Calculated properties

aqueous cleavage of the Ge-O bond of Ge(GeH3)3-OGeH3 (a cluster model of germanium's native oxide) by acid hydrolysis with H3O⁺, 1 M etchant, 3 more waters treated explicitly, associative channel
functional: PBE0-D3(BJ)/SMD//B3LYP-D4
remark: this method missed its lab check; rough, as its top isn't a saddle
Gibbs energy barrier at 25 °C (largest rise from the reactants or any minimum reached first): 38.3 kJ/mol
log10 of the Eyring rate per bond in s⁻¹ (25 °C, 1 mol/L of etchant): 6.1

Si-N bond breaking in silicon nitride (modeled by the cluster Si(NHSiH3)F2-NHSiH3) by an aqueous etchant of HF plus HCl, 3 more waters included explicitly, 1 mol dm⁻³ etchant with its components already associated, proceeds associatively
functional: PBE0-D3(BJ)/SMD//B3LYP-D4
remark: this method missed its lab check; ωB97M-V's Si-N barriers are far below those from measured etch rates
Gibbs energy barrier at 25 °C (largest rise from the reactants or any minimum reached first): 54.0 kJ/mol
log10 of the Eyring rate per bond in s⁻¹ (25 °C, 1 mol/L of preassociated etchant): 3.3

Ga–N bond scission in GaCl2(H2O)-NHGa(OH)2(H2O), a molecular model of GaN, via acidic hydrolysis with H3O⁺ in water, with 3 extra water molecules treated explicitly, 1 mol L⁻¹ etchant, via hydrolysis
functional: ωB97M-V/SMD//B3LYP-D4
remark: this method missed its lab check; the metal has fewer neighbors than in many solids, so may react far more easily than its film; the metal may hold too few waters; ωB97M-V's barriers on metals are below measured ones; forms with a further bridge, which can be much lower, were left out
Gibbs energy barrier at 25 °C (largest rise from the reactants or any minimum reached first): 71.2 kJ/mol
log10 of the Eyring rate per bond in s⁻¹ (25 °C, 1 mol/L of etchant): 0.3

Si-O bond breaking by H2O, with assistance from H3PO4, in the water-solvated SiF3-OSi(OSiH3)3 cluster model of SiO2, 1 M etchant, 3 more waters treated explicitly, associative channel
functional: LC-ωPBE-D3(BJ)/SMD//B3LYP-D4
remark: this method missed its lab check
Gibbs energy barrier at 25 °C (largest rise from the reactants or any minimum reached first): 34.0 kJ/mol
log10 of the Eyring rate per bond in s⁻¹ (25 °C, 1 mol/L of etchant): 6.8

aqueous-phase reaction of NH2O⁻ with SiH2(OH)-SiH3 (Si cluster model) that breaks the Si-Si bond, 1 M etchant, 3 more waters treated explicitly, associative channel
functional: r2SCAN-D4/SMD//B3LYP-D4
remark: this method missed its lab check
Gibbs energy barrier at 25 °C (largest rise from the reactants or any minimum reached first): 40.9 kJ/mol
log10 of the Eyring rate per bond in s⁻¹ (25 °C, 1 mol/L of etchant): 5.6

the aqueous cleavage of the Ge-Ge bond of GeH2(GeH3)-GeH3 (a cluster model of germanium) by water, 2 further explicit waters, in pure water, direct path with no adduct
functional: ωB97M-V/SMD//B3LYP-D4
remark: this method missed its lab check; ωB97M-V's barriers for Ge and SiGe are far above those from measured etch rates
Gibbs energy barrier at 25 °C (largest rise from the reactants or any minimum reached first): 175.5 kJ/mol
log10 of the Eyring rate per bond in s⁻¹ (25 °C, in pure water): -18.0

Si–O bond scission in Si(OSiH3)F2-OSiH3, a molecular model of SiO2, via acidic hydrolysis with H3O⁺ in water, microsolvated with 1 extra explicit H₂O, c(etchant) = 1 mol L⁻¹, associative mechanism, an alternative to the lowest path found
functional: PBE0-D3(BJ)/SMD//B3LYP-D4
remark: this method missed its lab check; with so few waters the barrier may be far off
Gibbs energy barrier at 25 °C (largest rise from the reactants or any minimum reached first): 113.0 kJ/mol

the aqueous cleavage of the Sn-N bond of Sn(OH)3-NHSn(OH)3 (a cluster model of the oxidised surface of a nitride of Sn) by OH⁻, 3 further explicit waters, etchant at 1 mol/L, hydrolysis
functional: LC-ωPBE-D3(BJ)/SMD//B3LYP-D4
remark: this method missed its lab check; the metal has fewer neighbors than in many solids, so may react far more easily than its film; the metal may hold too few waters; ωB97M-V's barriers on metals are below measured ones; forms with a further bridge, which can be much lower, were left out
Gibbs energy barrier at 25 °C (largest rise from the reactants or any minimum reached first): 65.4 kJ/mol
log10 of the Eyring rate per bond in s⁻¹ (25 °C, 1 mol/L of etchant): 1.3

Si-Br bond breaking on halogen-etched silicon with H2O as the attacking species (Si(SiH3)3-Br cluster, aq.), associative pathway in pure water, 6 extra explicit H2O
functional: ωB97M-V/C-PCM//B3LYP-D4
remark: this method missed its lab check; rough, as its top isn't a saddle
Gibbs energy barrier at 25 °C (largest rise from the reactants or any minimum reached first): 29.5 kJ/mol
log10 of the Eyring rate per bond in s⁻¹ (25 °C, in pure water): 7.6

hydrolytic Si–Si scission of SiF3-Si(SiH3)2GeH3, a cluster model for SiGe, in water, associative pathway in pure water, 3 extra explicit H2O
functional: r2SCAN-D4/SMD//B3LYP-D4
remark: this method missed its lab check
Gibbs energy barrier at 25 °C (largest rise from the reactants or any minimum reached first): 66.0 kJ/mol
log10 of the Eyring rate per bond in s⁻¹ (25 °C, in pure water): 1.2

H2SO4-promoted Si–N hydrolysis of the silicon nitride model cluster Si(OH)3-NHSiH3 in water, 3 more waters included explicitly, 1 mol dm⁻³ etchant with its components already associated, proceeds associatively
functional: r2SCAN-D4/SMD//B3LYP-D4
remark: this method missed its lab check; ωB97M-V's Si-N barriers are far below those from measured etch rates
Gibbs energy barrier at 25 °C (largest rise from the reactants or any minimum reached first): 20.5 kJ/mol
log10 of the Eyring rate per bond in s⁻¹ (25 °C, 1 mol/L of preassociated etchant): 9.2

Si-N bond breaking in silicon nitride (modeled by the cluster Si(NHSiH3)(NH2)2-NHSiH3) by an aqueous etchant of HF plus H3PO4, 3 more waters included explicitly, 1 mol dm⁻³ etchant with its components already associated, proceeds associatively
functional: PBE0-D3(BJ)/SMD//B3LYP-D4
remark: this method missed its lab check; probably overstates the barrier, as another protonated group would leave first; ωB97M-V's Si-N barriers are far below those from measured etch rates
Gibbs energy barrier at 25 °C (largest rise from the reactants or any minimum reached first): 42.7 kJ/mol
log10 of the Eyring rate per bond in s⁻¹ (25 °C, 1 mol/L of preassociated etchant): 5.3

H3O⁺-assisted cleavage of the Ge–O bond by HF in water for the Ge(OH)-OGeOH cluster model of GeO, explicit solvation by 3 extra waters, 1 molar etchant in preassociated form, associative channel, distinct from the lowest channel identified
functional: ωB97M-V/SMD//B3LYP-D4
remark: this method missed its lab check; rough, as a constrained structure stands in for a saddle
Gibbs energy barrier at 25 °C (largest rise from the reactants or any minimum reached first): 26.1 kJ/mol

water-induced Sc–N bond scission in aqueous ScF2(H2O)-NHSc(OH)2(H2O) (a molecular model of ScN), hydrolyzed in pure water, 3 more waters included explicitly
functional: r2SCAN-D4/SMD//B3LYP-D4
remark: this method missed its lab check; the metal has fewer neighbors than in many solids, so may react far more easily than its film; the metal may hold too few waters; ωB97M-V's barriers on metals are below measured ones; forms with a further bridge, which can be much lower, were left out
Gibbs energy barrier at 25 °C (largest rise from the reactants or any minimum reached first): 41.5 kJ/mol
log10 of the Eyring rate per bond in s⁻¹ (25 °C, in pure water): 5.5

F⁻-induced rupture of the Si–Si bond in the model silicon cluster SiH(OH)2-SiH3 in water with NH4⁺ present, explicit solvation by 3 extra waters, 1 molar etchant in preassociated form, associative channel, distinct from the lowest channel identified
functional: PBE0-D3(BJ)/SMD//B3LYP-D4
remark: this method missed its lab check
Gibbs energy barrier at 25 °C (largest rise from the reactants or any minimum reached first): 56.8 kJ/mol

aqueous Ge-O scission with F⁻ as the etching species (Ge(SiH3)3-OH cluster for SiGe), 1 M etchant, 3 more waters treated explicitly, associative channel
functional: LC-ωPBE-D3(BJ)/SMD//B3LYP-D4
remark: this method missed its lab check; rough, as its top isn't a saddle
Gibbs energy barrier at 25 °C (largest rise from the reactants or any minimum reached first): 88.1 kJ/mol
log10 of the Eyring rate per bond in s⁻¹ (25 °C, 1 mol/L of etchant): -2.6

aqueous Si-N bond rupture in Si(NH2)2(OH)-NHSiH3 (cluster model of Si3N4) through O-attack by NH2OH, extra explicit H2O: 3, etchant: 1 M, path: second alternative to the lowest found, mechanism: associative
functional: LC-ωPBE-D3(BJ)/SMD//B3LYP-D4
remark: this method missed its lab check; rough, as a constrained structure stands in for a saddle; ωB97M-V's Si-N barriers are far below those from measured etch rates
Gibbs energy barrier at 25 °C (largest rise from the reactants or any minimum reached first): 74.1 kJ/mol

aq. HO2⁻ oxidation of Si(SiH3)F2-SiH3 (Si-Si bond, Si cluster model), with 4 extra water molecules treated explicitly, 1 mol L⁻¹ etchant, oxidation via a multistep mechanism
functional: ωB97M-V/C-PCM//B3LYP-D4
remark: this method missed its lab check; a deeper minimum may come first, from which it would be higher
Gibbs energy barrier at 25 °C (largest rise from the reactants or any minimum reached first): 35.2 kJ/mol
log10 of the Eyring rate per bond in s⁻¹ (25 °C, 1 mol/L of etchant): 6.6

aqueous-phase scission of the germanium–silicon bond in Ge(SiH3)(OH)2-SiH3 (a molecular model for SiGe) by the OH⁻ ion, explicit solvation by 2 further H2O, 1 mol dm⁻³ etchant, associative mechanism as an alternative to the lowest route found
functional: ωB97M-V/SMD//B3LYP-D4
remark: this method missed its lab check; ωB97M-V's barriers for Ge and SiGe are far above those from measured etch rates
Gibbs energy barrier at 25 °C (largest rise from the reactants or any minimum reached first): 66.0 kJ/mol

rupture of the Si–N linkage upon HF2⁻ attack on SiF3–NHSiH3 (a molecular model of silicon nitride) in aqueous media, with 1 more explicit water and 1 M etchant, adduct-forming associative path
functional: DLPNO-CCSD(T)/CBS//B3LYP-D4 plus ωB97M-V/SMD solvation
remark: this method missed its lab check; with so few waters the barrier may be far off; ωB97M-V's Si-N barriers are far below those from measured etch rates
Gibbs energy barrier at 25 °C (largest rise from the reactants or any minimum reached first): 37.8 kJ/mol
log10 of the Eyring rate per bond in s⁻¹ (25 °C, 1 mol/L of etchant): 6.2

water-induced Si–Ge bond scission in aqueous Si(GeH3)(OH)2-GeH3 (a molecular model of SiGe), no further explicit solvent waters, etchant at 1 M, direct pathway, no adduct
functional: PBE0-D3(BJ)/SMD//B3LYP-D4
remark: this method missed its lab check; ωB97M-V's barriers for Ge and SiGe are far above those from measured etch rates
Gibbs energy barrier at 25 °C (largest rise from the reactants or any minimum reached first): 128.1 kJ/mol
log10 of the Eyring rate per bond in s⁻¹ (25 °C, in pure water): -9.7

aqueous cleavage of the Si-Si bond of Si(OH)3-SiH2PH2 (a cluster model of phosphorus-doped silicon) by HF, 1 M etchant, 3 more waters treated explicitly, associative channel
functional: LC-ωPBE-D3(BJ)/SMD//B3LYP-D4
remark: this method missed its lab check
Gibbs energy barrier at 25 °C (largest rise from the reactants or any minimum reached first): 90.2 kJ/mol
log10 of the Eyring rate per bond in s⁻¹ (25 °C, 1 mol/L of etchant): -3.0

the aqueous cleavage of the Si-O bond of Si(CH2CH2CF3)(OH)2-OSiH3 (a cluster model of a low-k film or a silane's monolayer) by acid hydrolysis with H3O⁺, 3 further explicit waters, etchant at 1 mol/L, associative path
functional: ωB97M-V/C-PCM//B3LYP-D4
remark: this method missed its lab check; probably too high, as the hydronium must stay beside the bond
Gibbs energy barrier at 25 °C (largest rise from the reactants or any minimum reached first): 102.5 kJ/mol
log10 of the Eyring rate per bond in s⁻¹ (25 °C, 1 mol/L of etchant): -5.2

reaction of H3PO4 with the germanium silicate model compound GeF3-OSi(OH)3 to break the Ge–O bond under aqueous conditions, explicit solvation by 3 further H2O, 1 mol dm⁻³ etchant, associative mechanism as an alternative to the lowest route found
functional: ωB97M-V/SMD//B3LYP-D4
remark: this method missed its lab check; rough, as a constrained structure stands in for a saddle
Gibbs energy barrier at 25 °C (largest rise from the reactants or any minimum reached first): 54.5 kJ/mol